DFT-HSE06 run on hydrogen adatom on free-standing monolayer hexagonal BN (remark: such values missed their lab check) finished: (+/0) donor level above the valence band = 2.53 eV, (+1/0) transition level referenced to vacuum = -4.04 eV, acceptor ionization energy (0/−) = 2.98 eV, (0/-1) transition level referenced to vacuum = -3.59 eV
DFT-r2SCAN run on gallium(III) nitride, complex formed by a N-site vacancy and substitutional Sc on the Ga site, net spin moment: 0 μB for charge +3, 1 μB for charge +2, metastable defect configuration for charge +3 (remark: the pair isn't bound at some charges; one charge would lose its carrier to a band; this method missed its lab check) finished: (3+/2+) triple donor level above the valence band = -0.38 eV, (3+/2+) triple donor level below the conduction band = 2.74 eV
DD-RSH-CAM run on aluminum arsenide, Pd interstitial defect (remark: a lower state may be missing; less sure for a partly filled d or f shell; this method missed its lab check) finished: (+/0) donor level above the valence band = 0.38 eV, donor ionization energy (+/0) = 1.85 eV
DFT-HSE06 run on Dy2O3 in Ia-3, C on O's site (remark: a charge may not be stable; the host's gap may be too narrow; 4f levels left out) finished: (+/0) donor level above the valence band = 3.06 eV, donor ionization energy (+/0) = 2.41 eV
G0W0 from r2SCAN + r2SCAN relaxation energies run on monoclinic hafnia, substitutional Si on the O site, at the 4e position, surrounded by 3 hafnium and 1 oxygen atoms averaging 2.19 Å away (remark: the host's gap may be too narrow; not converged with the cell's size; not checked against measurements) finished: (2+/0) transition level above the valence band = 4.45 eV
r2SCAN+rVV10 run on P on Te's site in free-standing monolayer 2H-MoTe2 (remark: such values missed their lab check) finished: (+/0) donor level above the valence band = -0.10 eV, donor ionization energy (+/0) = 1.27 eV, (+1/0) transition level referenced to vacuum = -5.18 eV, acceptor ionization energy (0/−) = 0.54 eV, (0/−) acceptor level below the conduction band = 0.64 eV, (0/-1) transition level referenced to vacuum = -4.54 eV
DD-RSH-CAM run on bixbyite yttria, substitutional C on the Y site, 24d site, 6-fold O coordination, mean distance 2.28 Å (remark: a charge may not be stable; the host's gap may be too wide; this method missed its lab check) finished: (−/2−) double acceptor level above the valence band = 6.42 eV, (−/2−) double acceptor level below the conduction band = 0.66 eV
r2SCAN+rVV10 with HSE06 band edges run on molybdenite (molybdenum disulphide) in P63/mmc, Mg interstitial defect (remark: a lower state may be missing; a charge may not be stable) finished: (2+/+) double donor level above the valence band = 1.17 eV, (2+/+) double donor level below the conduction band = 0.31 eV